Computed values

InAgSn [P4/nmm] was studied in HSE06 (remark: doubtful: it includes the strain energy of another functional's geometry), where its energy of formation equals 0.07 eV per atom.